Calculated properties

Within r2SCAN+D4, CdIn7Se8 (Cm) (far pair) is found to have an energy of the pair relative to the two isolated defects of -0.013 eV. C7Nb2PSi2Ta4 (Cm, #8) (middle dopant pair) was studied in r²SCAN (remark: doubtful: the cells may differ in a second way, such as a distortion that only some of them made, so their differences needn't come from the stated change), where its energy of the pair relative to the two isolated defects equals -2.033 eV. Within CHGNet 0.3.0 (machine-learned potential), Cr2PtRh5 (P4/mmm, #123) (distant pair) is found to have an energy of the pair relative to the two isolated defects of 0.015 eV. A sheet of In4S5Br (middle pair) was studied in HSE (remark: doubtful: it includes the strain energy of another functional's geometry), where its energy of the pair relative to the two isolated defects equals -0.242 eV. Within r²SCAN, Hf2Ti7MnNb2N12 (Cm) (close pair) (remark: doubtful: the reference from which the result counts may be unsound) is found to have an energy of the pair relative to the two isolated defects of 0.189 eV. Within GGA-PBEsol, BrN7Zr6 (R3, #146) (middle dopant pair) (remark: doubtful: the cells may differ in a second way, such as a distortion that only some of them made, so their differences needn't come from the stated change) is found to have an energy of the pair relative to the two isolated defects of -3.113 eV. Within HSE, Ti4Si2CdSb5 (Amm2) (middle pair) (remark: doubtful: it includes the strain energy of another functional's geometry) is found to have an energy of the pair relative to the two isolated defects of 0.291 eV. Within PET-MAD-S 1.6+D3(BJ) (machine-learned potential), Cd6Hg12I2Te19Zn3 (Cm, #8) (closely spaced impurity pair) (remark: doubtful: the cells may differ in a second way, such as a distortion that only some of them made, so their differences needn't come from the stated change) is found to have an energy of the pair relative to the two isolated defects of 0.568 eV.